First-principles data

formula	symmetry	case	functional	remark	result
ordered Cd₀.₅Zn₀.₅GeP₂	I4̄	Zn vacancy (V_Zn)	r2SCAN with HSE06 band edges	further charges may be stable	number of unpaired electrons in the +2 charge state 0.00; number of unpaired electrons in the +1 charge state 1; number of unpaired electrons in the 0 charge state 0.00; number of unpaired electrons in the -2 charge state 0.00
V2O3(SeO3)2	P21/c	interstitial O	DD-RSH-CAM	-	E(+3/+4) - E_VBM 0.09 eV; E_CBM - E(+3/+4) 4.57 eV; E(0/+1) - E_VBM 1.29 eV; E_CBM - E(0/+1) 3.37 eV
ZrO₂	-	diffusion of the Ti_Zr-V_Zr complex, monoclinic, q = -4	hybrid DFT (HSE06)	this method missed its lab check	diffusion barrier along [0 0 1] 2.29 eV
MgCu2	Fd-3m	neutral Mg vacancy, Mg-rich	DFT (r2SCAN)	-	energy of formation with atoms fixed at their unrelaxed positions 1.78 eV; variation of the total magnetic moment 0.0 μ_B
Ti4ZnGa3	Fmmm	(111) surface, ending in Ti over Ga, Ti, Ga, Ti and Ga	DFT (r2SCAN)	-	electron work function 3.51 eV
ordered Ga₁.₇₅Al₀.₂₅O₃	P1̄	Ga-site Si (Si_Ga), site 2i at 0.09 0.09 0.7	DD-RSH-CAM	-	E(0/+1) - E_VBM 5.92 eV; E_CBM - E(0/+1) 0.04 eV
CoNaCs₂F₆(100) surface	C2/m	outermost layer Cs, subsurface F, from the bulk band edges	r2SCAN+U	-	EA 3.87 eV
half-Heusler AuMnSb(100) surface	-	outermost layer half a plane of Au, subsurface MnSb	DFT (r2SCAN)	-	magnetic moment within the atomic spheres of the uppermost Mn atoms 4.25 μ_B
BiAg₅O₄(001) surface	P2₁/c	outermost layer Ag, subsurface O, from the bulk band edges	hybrid DFT (HSE06)	-	EA 2.98 eV
tau7-Al₃Fe₂Si₃(001) surface	-	outermost layer 2 Si, subsurface Si and, on the other side, outermost layer 2 Al, subsurface Fe₂Si	DFT (r2SCAN)	-	mean specific surface energy 1.77 J/m^2; mean tensile surface stress averaged over in-plane directions 1.6 N/m
KMnO4	Pnma	(100) surface, ending in KO over O, from the bulk band edges	hybrid DFT (HSE06)	-	EA 4.50 eV
Hf₇Ca₂O₁₆	R3̄	O vacancy (V_O), site 6c at 0 0 0.43	DD-RSH-CAM	-	E(0/+2) - E_VBM 5.08 eV; E_CBM - E(0/+2) 2.02 eV
NbLuO₄(111̄) surface	P2/c	outermost layer O, subsurface 2 O, from the bulk band edges	hybrid DFT (HSE06)	-	valence band maximum below the vacuum level 8.27 eV
Ge3SiO8	P3221	Al on Si's site, in the growth that favours it most	r2SCAN with HSE06 band edges	further charges may be stable	E_form (EF at midgap) 1.27 eV
ordered Ba₀.₅Ca₀.₅Ga₂O₄	Imm2	Ga-site Co (Co_Ga)	r2SCAN with HSE06 band edges	further charges may be stable	number of unpaired electrons in the +1 charge state 5; number of unpaired electrons in the 0 charge state 4; number of unpaired electrons in the -1 charge state 3
MgO	-	interstitial P diffusion, q = +3	RPA+ on r2SCAN's orbitals	this method missed its lab check	activation energy for 3D migration 1.97 eV